Calculated properties

oxygen interstitial defect in amorphous In-Ga-Zn oxide of metal composition In:Ga:Zn = 2:1:3, at a site where it rests at charge 0 as a peroxide ion, with O bonded to Zn at 1.90 Å, Zn at 2.05 Å, and O bonded to Zn at 2.08 Å, Zn at 2.12 Å, In at 2.14 Å; HSE06 (relaxed in HSE06) (remark: a learned potential made the glass; not checked against measurements, and a related check on crystals missed; one site in one model); correlation energy U -0.36 eV
a-InZnO (In:Zn = 1:3), In atom (bonded to 5 O at 2.12 to 2.20 Å), melt-quench model no. 3, without defects; LAK on r²SCAN geometries (remark: such values missed their lab check, which had only other elements; a learned potential made the glass); ¹¹⁵In NQCC (C_Q) -106 MHz
CH$_{2}$C(O)NC/Ru(10$\bar{1}$5) adsorption system; rev-vdW-DF2; nearest-neighbour C_ads–Ru_surf distance 2.00 Å; nearest-neighbour N_ads–Ru_surf distance 2.36 Å; nearest-neighbour O_ads–Ru_surf distance 1.99 Å; r$_{max}$(C–N), adsorbate-internal bonds 1.39 Å; d(C–C) in the adsorbate 1.44 Å; C–H bond distance in the adsorbate 1.09 Å
(31$\bar{4}$0)-oriented 180° domain wall in AlN with the wurtzite structure, IDB* structure, kink-kink separation 3.5 cells, kink-mediated wall motion using the existing kinks, ε$_{biax}$ = -1% (⊥ polar axis); HSE06 on r²SCAN+rVV10 geometries (remark: not checked against measurements); domain wall formation energy per unit area 289.9 mJ/m²; E$_{a}$ for one-step motion of the whole domain wall, per unit area 161.5 mJ/m²
tetragonal Al$_{3}$Ti (I4/mmm, No. 139), germanium diffusion by exchange with a vacancy, substitutional on the Al site, paired with V_Al; r2SCAN meta-GGA (remark: not checked against measurements); E$_{b}$(solute–vacancy), with E$_{b}$ > 0 for attraction 0.15 eV
gas-phase reaction AlF2Cl → AlFCl + F; a collision-limit estimate on ωB97M(2)//PBE0-D3(BJ) (remark: not checked against measurements); log₁₀ of the upper-bound high-pressure-limit rate coefficient in s⁻¹ at 200 °C -52.5; log₁₀ of the upper-bound high-pressure-limit rate coefficient in s⁻¹ at 300 °C -40.3; log₁₀ of the upper-bound high-pressure-limit rate coefficient in s⁻¹ at 400 °C -31.8
N_O in a-InGaZnO$_{4}$ (cooling rate 3 K/ps), original local environment of the O site: 1 Ga at 1.88 Å, 2 Zn at 2.02 and 2.10 Å, 1 In at 2.29 Å; HSE06 hybrid DFT (remark: a learned potential made the glass; not checked against measurements, and a related check on crystals missed; the RPA puts such levels lower in energy; one site in one model; includes a lasting rearrangement of the glass); (+/−) CTL below the CBM 0.53 eV
amorphous indium gallium zinc oxide with an atomic ratio of In:Ga:Zn = 1:3:6, Zn atom (bonded to 4 O; 3.49 Å from the defect) at interstitial H (charge -1; as H on metal; nearest metals Zn at 1.6 Å, Zn at 1.6 Å, In at 2.7 Å, Zn at 3.1 Å and Zn at 3.2 Å); LAK on r²SCAN geometries (remark: such values missed their lab check; a learned potential made the glass; usually not the lowest form at this charge; includes a lasting rearrangement of the glass); ⁶⁷Zn NMR quadrupolar coupling parameter C_Q -20.6 MHz
gas-phase reaction Cr(PF3)3 → Cr(PF3)2 + PF3; a collision-limit estimate on r²SCAN-D4//PBE0-D3(BJ) (remark: not checked against measurements; a ground state's spin is unsure); log₁₀ of the upper-bound high-pressure-limit rate coefficient in s⁻¹ at 200 °C 4.4; log₁₀ of the upper-bound high-pressure-limit rate coefficient in s⁻¹ at 300 °C 6.8; log₁₀ of the upper-bound high-pressure-limit rate coefficient in s⁻¹ at 400 °C 8.5
Cl_O defect in a-In-Ga-Zn-O with a cation ratio of In:Ga:Zn = 1:1:2, O site, original bond lengths 1.88 Å (Ga) and 2.02, 2.07, 2.08 Å (Zn), Fermi energy at the CBM, relative to ½Cl$_{2}$ and ½O$_{2}$; HSE06 hybrid DFT (remark: a learned potential made the glass; not checked against measurements; one site in one model; may include the glass's own relaxation; in a larger cell the conduction band may take its electrons); ΔE$_{f}$ (charge -1) 4.13 eV
aqueous reaction in which H$_{2}$O$_{2}$ oxidizes the germanium cluster model GeH(GeH$_{3}$)$_{2}$-H at its Ge–H bond, no further explicit waters, etchant at 1 mol/L, one-step oxidation; r²SCAN-D4/SMD//B3LYP-D4 (remark: this method missed its lab check; a closed shell was kept, though an open one is lower; B3LYP-D4 and ωB97M-V disagree, so the saddle may be misplaced; ωB97M-V's barriers for Ge and SiGe are far above those from measured etch rates); Gibbs energy of activation at 25 °C taken as the largest increase from the reactants or any preceding minimum 85.5 kJ mol⁻¹; log10 of the Eyring rate constant per bond (s⁻¹) at 25 °C and 1 M etchant -2.2
Si0.5Ge0.5(100)-(2×1), with one H on each dimer atom, band of the antisymmetric deformation of CH3 bonded to N (11 modes per cell) at the reacting site after the step Si-H* + Hf(NMe2)4 → Si-Hf(NMe2)3* + HNMe2, 1.2 nm² cell; DFT (PBEsol) (remark: one random arrangement of the alloy; the product may have lower forms); mean harmonic wavenumber weighted by IR intensity 1412 1/cm
a-InZnO (In:Zn = 5:1), O atom (bonded to 3 In and 1 Zn at 2.08 to 2.27 Å), melt-quench model no. 2, without defects; r2SCAN meta-GGA (remark: such values missed their lab check; a learned potential made the glass); ¹⁷O quadrupole coupling C_Q (eQV_zz/h) -2.04 MHz; η$_{Q}$ 0.47
an adlayer of AlF on W(110), 1.14 nm² cell; rev-vdW-DF2 (remark: not checked against measurements); mean adsorption energy (per adsorbate, negative for favorable adsorption) at a surface density of 0.9 nm⁻² -2.65 eV; mean adsorption energy (per adsorbate, negative for favorable adsorption) at a surface density of 7.0 nm⁻² -3.06 eV; mean adsorption energy (per adsorbate, negative for favorable adsorption) at a surface density of 8.8 nm⁻² -3.01 eV; mean adsorption energy (per adsorbate, negative for favorable adsorption) at a surface density of 10.5 nm⁻² -3.00 eV; mean adsorption energy (per adsorbate, negative for favorable adsorption) at a surface density of 11.4 nm⁻² -2.97 eV; mean adsorption energy (per adsorbate, negative for favorable adsorption) at a surface density of 12.3 nm⁻² -2.93 eV
CdH⁻ + H dissociation channel of electron attachment to an isolated CdH$_{2}$ molecule; CCSD(T)//ωB97X-D3(BJ) (remark: not checked against measurements); minimum energy thermochemically required for the reaction at 0 K 2.02 eV
an isolated pair of neutral Ga and Lu atoms, lowest electronic state found, the interaction energy over the bare nuclei's repulsion; scalar-relativistic r²SCAN (remark: not checked against measurements); Coulomb screening function at an internuclear distance of 1.4 Å 0.00126; Coulomb screening function at an internuclear distance of 1.5 Å 0.000893; Coulomb screening function at an internuclear distance of 1.6 Å 0.000628; Coulomb screening function at an internuclear distance of 1.8 Å 0.000294; Coulomb screening function at an internuclear distance of 2 Å 9.41e-05; Coulomb screening function at an internuclear distance of 2.2 Å -3.52e-05
gaseous Pt(cod)⁻, doublet, anion of: (1,5-cyclooctadiene)platinum; ωB97X-D3(BJ); Hirshfeld charge on Pt -0.50 e; Hirshfeld charge on the 1,5-cyclooctadiene ligand -0.50 e; Hirshfeld N$_{α}$ − N$_{β}$ for the Pt atom 0.89; Hirshfeld spin population on the 1,5-cyclooctadiene ligand 0.11
the gas-phase dissociative ionization e⁻ + GaH(OH2) → Ga(OH2)⁺ + H + 2 e⁻; r²SCAN-D4//ωB97X-D3(BJ) (remark: not checked against measurements); minimum energy thermochemically required for the reaction at 0 K 8.08 eV
initially bare CoSi2(111), ending in a Si-Co-Si trilayer, after adsorbing 3.6 H per nm², surface unit cell of 1.10 nm²; r²SCAN+rVV10 (remark: from a provisional projection); mean H-Co ICOHP (added H bonded to 1 Co and 1 Si) -1.65 eV; mean H-Co bond order ICOBI (added H bonded to 1 Co and 1 Si) 0.24; mean H-Si ICOHP (added H bonded to 1 Co and 1 Si) -3.73 eV; mean H-Si bond order ICOBI (added H bonded to 1 Co and 1 Si) 0.48
7-cation-layer unsupported (100) slab of anatase TiO$_{2}$ (space group I41/amd), pristine surface; one-shot HSE06 on r²SCAN+rVV10 orbitals and geometries (remark: not checked against measurements; the k-mesh can miss a band edge); two-surface average ionization energy (IE) 8.04 eV
isolated neutral Ba–Os atom pair, lowest electronic state found, classical scattering, repulsive part of the potential, Ba projectile on a stationary Os target, lab-frame energy; scalar-relativistic r²SCAN (remark: not checked against measurements); S$_{n}$ at 172 eV 463 eV Å²; S$_{n}$ at 517 eV 945 eV Å²; S$_{n}$ at 1722 eV 1860 eV Å²; S$_{n}$ at 5166 eV 3150 eV Å²
amorphous HfO$_{2}$ with 6.7 OH/nm², reaction O-H* + HfCp2Me2 → O-Hf(C5H5)2Me* + CH4 (HfCp2Me2 = bis(cyclopentadienyl)dimethylhafnium) at a full inhibitor layer of butanethiol (bound by BuSH + OH* → C4H9S* + H2O; 3.3 per nm²), less one molecule per cell,, 1.19 nm² periodic slab, gas held at 10 Pa; transition-state theory on r²SCAN+rVV10 (remark: not checked against measurements; from a constrained structure, not a true saddle; one patch of a glass that a learned potential made; the top may be a constrained point on the way into the layer; with estimated vibrations); Arrhenius activation energy of the reaction from the adsorbed state at 250 °C 0.41 eV; log10 of the prefactor of the reaction from the adsorbed state in s⁻¹ at 250 °C 11.3; log10 of the forward rate constant from the adsorbed state (s⁻¹) at 250 °C 7.4; log10 of the reverse rate constant in s⁻¹ at 250 °C -11.0; log10 of the reaction probability per impingement at T = 250 °C -3.7
Ge in place of one Ru atom in the top plane of the Al/Ru-terminated RuAl(110) surface; BEEF-vdW on rescaled rev-vdW-DF2 geometries (remark: the same calculation in rev-vdW-DF2 missed its lab check on pure metals); substitution energy of Ge for Ru relative to bulk Ge and bulk Ru -0.64 eV; E$_{seg}$ (vs. equivalent site 4.2 Å deep, negative when this site is preferred) -1.74 eV
Mo(110) with one threefold-site O atom per two top-layer Mo atoms (2×1 periodicity), C atom (bonded to 3 H and C) of intact adsorbed EtSH, adsorbed at a surface density of 0.89 × 10¹⁴ per cm²; PBEsol ΔSCF on r²SCAN+rVV10 geometries (remark: not checked against measurements; at best metastable, as a reacted form is lower; the hole is probably overscreened in this small cell); core-level C 1s binding-energy shift (relative to C bonded to 3 H and C in gaseous EtSH, after adding the adsorbate-free surface's work function) -0.42 eV
short-circuited TiN(111)/Hf$_{0.5}$Zr$_{0.5}$O$_{2}$(001)/TiN(111) capacitor with a polar Pca2_1 film and Ti-terminated electrodes, 8 cation planes thick, ordered alloy, rock-salt TiN strained to fit the film, abrupt single-domain model, polarization counted from cubic fluorite, with 1/6 O removed for each outermost cation at its top interface, polarized toward the top interface, at the interface that the polarization points toward; r²SCAN+rVV10 (remark: not checked against measurements; the film reconstructed here); areal density of O(film)–Ti(electrode) contacts 18.9 per nm²; shortest contact distance between film O and electrode Ti atoms 2.05 Å; average O(film)–Ti(electrode) contact distance 2.14 Å; areal density of Zr(film)–Ti(electrode) contacts 15.1 per nm²; shortest contact distance between film Zr and electrode Ti atoms 2.78 Å; average Zr(film)–Ti(electrode) contact distance 3.30 Å
OH adsorbed on Rh(211); r²SCAN+rVV10//rev-vdW-DF2 (remark: the same calculation in rev-vdW-DF2 missed its lab check; the slab's lower magnetic state isn't used); energy of formation from H$_{2}$O(g) and H$_{2}$(g) -0.70 eV
clean Pt(111), reaction MoCl5 → MoCl4* + Cl* at a full inhibitor layer of 3-hexyne (bound by hexyne → C6H9* + ½ H2; 3.0 per nm²), 1.67 nm² surface unit cell; optB88-vdW//r²SCAN+rVV10 (remark: not checked against measurements; a surface atom is drawn up, over an unknown barrier; an unconfirmed saddle); energy of the transition state with respect to the separated reactants 0.51 eV; transition-state energy difference between the inhibited and uninhibited surfaces (inhibited − uninhibited, each at its best site) 2.85 eV
an O vacancy with 2 N in place of 2 O beside it near the interface of amorphous Al2O3 on amorphous InGaZnO4, 0.6 Å into the amorphous Al2O3 from interface 1; TASK (remark: one site in one model; a metastable level in HSE06; a nearby site is lower; a lower state of another sort isn't counted; the defect moves or rebonds away from this site; includes a wider rearrangement of the stack; the same calculation in HSE06 missed its lab check); (+4/+3) charge transition level above the VBM of amorphous InGaZnO$_{4}$ 1.77 eV
β-Si$_{3}$N$_{4}$(0001) with 6.0 × 10¹⁴ cm⁻² OH and 6.0 × 10¹⁴ cm⁻² NH, reaction O-H* + Mo(cht)(CO)3 → O-Mo(CO)3(cht·H)* (Mo(cht)(CO)3 = tricarbonyl(cycloheptatriene)molybdenum), 1.50 nm² periodic slab, gas held at 10 Pa; transition-state theory on r²SCAN+rVV10 (remark: this method missed its lab check on sticking probabilities; the product can fall back, so it assumes a further step that takes 1 s; the slab has a lower form; with estimated vibrations); log10 of the net rate per site in s⁻¹ at 150 °C, for this reaction in the absence of competing ones -8.9; log10 of the net rate per site in s⁻¹ at 250 °C, for this reaction in the absence of competing ones -10.2; log10 of the net rate per site in s⁻¹ at 350 °C, for this reaction in the absence of competing ones -11.1; log10 of the net rate per site in s⁻¹ at 450 °C, for this reaction in the absence of competing ones -11.7
tetragonal GaZr (I4$_{1}$/amd, No. 141), r2SCAN-relaxed structure; LAK; specific Sharvin conductance, (001) plane 0.216 ×10¹⁵ S/m²; specific Sharvin conductance, (100) plane 0.450 ×10¹⁵ S/m²; specific Sharvin conductance, (110) plane 0.426 ×10¹⁵ S/m²; specific Sharvin conductance, (101) plane 0.444 ×10¹⁵ S/m²; specific Sharvin conductance, (111) plane 0.423 ×10¹⁵ S/m²
HfZrO4 (Pc), Al on Zr's site, polar orthorhombic phase, Hf and Zr in alternate (001) planes, charge 0, spin 1/2, about C1 symmetry, nucleus: Zr with 7 O at 2.00 to 2.47 Å, 2.47 Å from the atom with the most spin; PBEsol on HSE06 geometries (remark: a lower, rearranged state exists); C$_{Q}$(⁹¹Zr) -34.9 MHz; Voronoi atomic spin population ρ -0.007 electrons
Ru substituting for Ni at the Σ3 (112)[1-10] symmetric tilt grain boundary in CsCl-type NiAl, one solute atom per 0.80 nm²; DFT (PBEsol) (remark: not checked against measurements); effect of solute on work of separation, per solute atom, Rice-Wang (positive = cohesion-enhancing, negative = embrittling), ground-state solute site on either fracture surface 0.03 eV